Calculated properties

At the ωB97M-V with measured sublimation enthalpies level, the reaction Ru(C6H6)(tmm)(g) + 4 CH3CH(CH3)OH(g) → Ru(s) + 4 CH3C(CH2)OH(g) + 5 C2H4(g) (tmm: trimethylenemethane) (remark: this method missed its lab check) shows a reaction enthalpy at 298 K of 3.55 eV.

According to PBEsol ΔSCF on r²SCAN+rVV10 geometries, a surface Al atom (bonded to 9 Al, and to C of the adsorbate; 0.1 Å above the adsorbate-free surface's top heavy atom; one of 2 alike) beside the adsorbed product of the step W(CO)5* → W(CO)4* + CO* (earlier: W(CO)6 dissociates at its bond to CO) on uncovered (111) face of aluminum (coverage 0.91 per nm²) (remark: its lab check passed, but had no case like this; the product may have lower forms) has a core-level Al 2p3/2 binding energy (from the Fermi level, calibrated to one measured line) of 72.86 eV and a core-level Al 2p3/2 binding-energy shift (relative to the substrate's own line) of 0.21 eV.

According to PBE0-D3(BJ) on r²SCAN+rVV10 geometries, the reaction Si-O + CH3OH → Si-OCH3 + H-O of one molecule with one Si-O bond in porous methylated silica glass (SiCOH) containing two CH3 groups per three Si (modeled by Si27C18O45H54) (at one 1.62 Å bond picked as typical, with the attacked Si bonded to 3 O and 1 C, and the leaving O to 2 Si at an angle of 139° to the bond) (remark: the glass is a bond-switching model) has a theoretical gap of the cell at Γ (before the molecule comes) of 7.77 eV, a theoretical gap of the cell at Γ (with the molecule beside it, before it reacts) of 6.96 eV, a theoretical gap of the cell at Γ (at the transition state) of 6.83 eV and a theoretical gap of the cell at Γ (in the product) of 7.55 eV.

At the r²SCAN+rVV10//rev-vdW-DF2 level, the reaction Al(N(CH3)2)3* → Al(N(CH3)2)2* + N(CH3)2* on Al/Ni-terminated NiAl(110) precovered with 3.0 (EtCp) per nm² (1.64 nm² cell) (remark: the same calculation in rev-vdW-DF2 missed its lab check on clean surfaces' barriers; the layer rearranges into a higher form than its reference, and a lower one may exist) shows an energy of the transition state relative to the gas-phase reactant of 1.01 eV.

At the optB88-vdW//rev-vdW-DF2 level, Ir(acac)3(ads) → Ir(acac)2(ads) + acac(ads) on CH3-precovered Ir(111) (3.7 CH3/nm²) (1.61 nm² cell, acac: acetylacetonate) (remark: the same calculation in rev-vdW-DF2 missed its lab check on clean surfaces' barriers; DFT didn't follow the whole path) shows an activation barrier from the adsorbed reactant of 1.43 eV.

At the PBEsol on HSE06 geometries level, N incorporated on the O sublattice paired with Nb incorporated on the Hf sublattice (N_O–Nb_Hf) in baddeleyite-type hafnium(IV) oxide (charge -1, spin 1/2, on the O site with 4 Hf at a mean 2.20 Å, about C1 symmetry, nucleus: Hf with 7 O at 2.05 to 2.25 Å, 3.44 Å from the atom with the most spin) (remark: hardly checked against measurements for such a metal; the isotropic part lacks core polarization) shows an isotropic ¹⁷⁷Hf hyperfine coupling a of 19.1 MHz and an axial ¹⁷⁷Hf hyperfine coupling b (A∥ = a + 2b) of -0.34 MHz.

According to binary-encounter-Bethe (BEB) theory on Hartree-Fock orbitals with an ωB97M-V threshold, gaseous SiHEt2 (name: diethylhydridosilicon) (remark: this method missed its lab check) has a peak total electron-impact ionization cross section of 15.0 Å².

At the r²SCAN+rVV10 level, the band of the Si-O stretch of OH bonded to Hf and Si (2 modes per cell) at the reacting site after the step O-H* + Hf(NMe2)4 → O-Hf(NMe2)3* + HNMe2 on 4H-SiC(0001) with 1 ML of OH atop the surface Si atoms (1.0 nm² cell) (remark: an idealized termination; the product may have lower forms) shows a harmonic wavenumber (intensity-weighted mean) of 789 cm-1 and a harmonic wavenumber with D in place of H of 769 cm-1.

According to RPBE ΔSCF on r²SCAN+rVV10 geometries, a surface Cu atom (bonded to 9 Cu, and to Al of the adsorbate; level with the adsorbate-free surface's top heavy atom; Cu-Cu 2.47 to 2.57 Å, Cu-adsorbate Al 2.83 Å) beside the adsorbed product of the step AlMe3 → AlMe2* + Me* on uncovered (111) face of copper (coverage 1.14 per nm²) (remark: its lab check passed, but had no case like this; the product may have lower forms) has a core-level Cu 2p3/2 binding energy (from the Fermi level, calibrated to one measured line) of 932.62 eV and a core-level Cu 2p3/2 binding-energy shift (relative to the substrate's own line) of -0.19 eV.

According to r²SCAN+rVV10 on rev-vdW-DF2 geometries, an ordered monolayer of the amine C8H19N (R-NH2 → RNH2*, R = octyl) on adsorbate-free β-phase Mo2N(001) (3.69 molecules per nm², 2 per cell) (remark: not checked against measurements; r2SCAN+rVV10's magnetism here may be an artefact; the uncoated surface has a lower, rebuilt form) has a reaction energy per molecule (from the uncoated surface and the gas, negative if favourable) of -1.85 eV.

At the RPBE on rescaled rev-vdW-DF2 geometries level, Ni-for-Si substitution at one site 0.3 Å below the Si-terminated C49-TiSi2(021) surface (axes a < c < b) (remark: the same calculation in rev-vdW-DF2 missed its lab check on pure metals; the real surface would probably be partly covered by its own adatoms) shows a substitution energy (Ni taken from ferromagnetic solid Ni, Si returned to solid Si) of 0.15 eV and a segregation energy (from the like site 5.1 Å deep, negative if this site is favored) of 0.03 eV.

At the ωB97X-D3(BJ) level, the reaction WOF4(g) + SiH2Cl2(g) → WO(SiHCl2)F3(g) + HF(g) shows a W-F distance (reacting bond in the first reactant) of 1.85 Å, a W-F Mayer bond order (reacting bond in the first reactant) of 1.02, a Hirshfeld charge on the W in the first reactant of 1.01 e, a H-Si distance (reacting bond in the second reactant) of 1.47 Å and a H-Si Mayer bond order (reacting bond in the second reactant) of 0.94.

According to r²SCAN+rVV10, Si0.5Ge0.5(100)-p(2×2) buckled dimers + 3.3 H/nm² (adsorbed on the bare surface) (1.23 nm² cell) (remark: one random arrangement of the alloy) has a mean Bader charge before the modification (surface Ge bonded to 1 H of the added atoms) of 0.00 e, a mean Bader charge after the modification (surface Ge bonded to 1 H of the added atoms) of 0.12 e, a mean length of the intact back bonds to Ge, Si before the modification (surface Ge bonded to 1 H of the added atoms) of 2.477 Å and a mean length of the intact back bonds to Ge, Si after the modification (surface Ge bonded to 1 H of the added atoms) of 2.430 Å.

According to r2SCAN meta-GGA, an O atom (bonded to 2 Ga and 1 Zn at 1.86 to 1.89 Å) in non-crystalline Ga-Zn oxide of metal composition Ga:Zn = 1:2 (defect-free, quenched sample 6) (remark: such values missed their lab check; a learned potential made the glass) has a quadrupole coupling C_Q of ¹⁷O of 4.51 MHz and a field-gradient asymmetry η of 0.38.

At the RPBE//rev-vdW-DF2 level, the reaction SiH3N(CH3)2* → SiH2N(CH3)2* + H* on Si-terminated tetragonal WSi2(112) precovered with 18.5 W per nm² (1.24 nm² cell) (remark: the saddle has no imaginary mode on a rigid slab; the layer is metastable) shows an energy of the transition state relative to the gas-phase reactant of -2.56 eV.

According to r²SCAN on HSE06 geometries, Sn incorporated on the Y sublattice (Sn_Y) in cubic yttrium sesquioxide (charge 0, spin 1/2, on the Y site with 6 O at a mean 2.28 Å, about S6 symmetry, nucleus: Y with 6 O at 2.25 to 2.33 Å, 4.0 Å from the atom with the most spin, mean of 6 alike) (remark: this charge is never the stable one) has a net spin on the atom (in its Voronoi cell) of 0.004 electrons.